Computed values

ScZrP [P6̄2m] was studied in r2SCAN, where its bare plasma frequency ωpl equals 2.81 eV, its Fermi-surface rms average of vF equals 3.10 ×10⁵ m/s, its λ × ρ0 equals 21.1 ×10⁻¹⁶ Ω m², its min. plasma freq. equals 1.84 eV, its largest principal plasma frequency equals 4.11 eV and its ρ0λ along the best axis equals 9.89 ×10⁻¹⁶ Ω m². Within r2SCAN+rVV10, TlPdUSe₃ [Cmcm] is found to have an electron effective mass m* of 3.30 m₀. Sr₄SnSbO [Cmcm] was studied in r2SCAN+rVV10, where its volume equals 30.6 Å³ per atom. CaAuInAl [Cmc2₁] was studied in r2SCAN, where its (ρλ)_max (worst transport axis) equals 31.3 ×10⁻¹⁶ Ω m². Within r2SCAN, Ta₄GaC₃ [P6₃/mmc] is found to have a C 2p orbital occupancy per atom of 3.3 and an occupied C 2p band center relative to the Fermi level of -5.33 eV. Within r2SCAN, Y7Mg2Co2 [Imm2] is found to have an average QTAIM charge of Y of 1.01 e, an average QTAIM charge of Mg of -0.97 e and an average QTAIM charge of Co of -2.58 e. Within r2SCAN+U, RbMnZrF₇ [Cmcm] is found to have a critical temperature for antiferromagnetic order of 0.67 K, a magnetic ordering temperature in the mean-field approximation of 1.4 K and a Curie–Weiss θ of -1.9 K. TiW₂AlC₂ [P6₃/mmc] was studied in r2SCAN, where its zz component of the Ti electric-field-gradient tensor in its principal axis system equals 1.41 ×10²¹ V/m², its titanium electric field gradient (EFG) asymmetry parameter equals 0.00, its size of the Ti NMR quadrupolar coupling CQ equals 8.42 MHz, its highest NQR transition frequency for Ti equals 1.80 MHz, its zz component of the W electric-field-gradient tensor in its principal axis system equals 7.18 ×10²¹ V/m² and its tungsten electric field gradient (EFG) asymmetry parameter equals 0.00.